Calculated properties

Task: estimate the DFT-LDA result for ordered Sc₀.₅In₀.₅N (C2/m) (+0.5% (001) biaxial strain).
Answer: electron effective mass 0.44 electron masses

Task: estimate the Stillinger-Weber (force field) result for HgZn3S3Se (P3m1).
Answer: volume 21.9 Å³ per atom

Q: What does SevenNet-l3i5 (machine-learned potential) give for Al₂SnO₅ (Pnma)?
A: The volume is 12.1 Å³ per atom.

Q: What does DFT-LDA give for Cu₂Al₃ (P3̄m1) (-1.6% (0001) biaxial strain)?
A: The density of states within about 0.2 eV of the Fermi level is 0.237 states/eV per atom, the energy relative to the unstrained cell is 6.499 meV/atom and the mean in-plane stress, positive in tension is -4.790 GPa.

Task: estimate the GGA-PBEsol result for Ge₃Hf₂SnO₉ (P3m1).
Answer: formation energy -2.20 eV per atom

Task: estimate the DFT-LDA result for TiWO₅ (Amm2) (biaxially strained by +1.5% in the (100) plane, cell otherwise fixed).
Answer: density of states within about 0.2 eV of the Fermi level 0.088 states/eV per atom, energy relative to the unstrained cell 9.213 meV/atom and mean in-plane stress, positive in tension 7.470 GPa

Q: What does PBE+U give for Y3VO6 (Cmc21)?
A: The largest spin moment on one atom is 1.870 μB.

Task: estimate the GGA-PBE result for HfMn₂P (I4₁/amd).
Answer: largest spin moment on one atom 0.000 μB

Task: estimate the r²SCAN+D3(BJ) result for GaN₅O₁₄ (I4̄) (under 4.5 GPa).
Answer: change in volume -15.80 %

Task: estimate the PET-OMat-S (machine-learned potential) result for ordered SnS₀.₅Se₁.₅ (C2) (remark: doubtful: it relaxed to a cell whose proportions differ from the given one's by over 8%; without LO-TO splitting).
Answer: highest zone-center phonon 319 cm⁻¹

Task: estimate the GGA-PBEsol result for rhombohedral elemental antimony (remark: doubtful).
Answer: density of states within about 0.2 eV of the Fermi level 0.086 states/eV per atom

Q: What does GGA-PBEsol give for HfZrTi2S8 (Pm) (remark: doubtful)?
A: The hole mass (harmonic mean over directions) is 0.445 m_e.

Q: What does PET-OMat-S (machine-learned potential) give for BiSb (P63/mmc)?
A: The formation energy is 0.11 eV per atom.

Q: What does LAK give for B1 zinc monoxide?
A: The shear modulus (Hill average) is 75.33 GPa, the Young's modulus (Hill average) is 199.6 GPa, the elastic constant C11 is 267.6 GPa, the elastic constant C12 is 151.0 GPa and the elastic constant C44 is 89.43 GPa.
In the lab, ZnO (P63mc) shows a shear modulus of 45.5 GPa (298 K, isotropic average from single-crystal elastic constants) and a Young's modulus of 123.6 GPa (single crystal, 298 K).

Q: What does GGA-PBEsol give for Al2PAs (R3m) (+3% biaxial strain in the (0001) plane)?
A: The energy relative to the unstrained cell is 19.71 meV/atom and the mean in-plane stress, positive in tension is 4.706 GPa.

Q: What does GGA-PBE give for ordered Ge₀.₅Si₀.₅O₂ (P4̄2₁m) (remark: doubtful: it includes the strain energy of another functional's geometry)?
A: The formation energy is -1.99 eV per atom.